Pb6CdSnS8 [P2/m] | r2SCAN | lattice constant a: 7.237 Å | lattice constant b: 4.168 Å | lattice constant c: 13.80 Å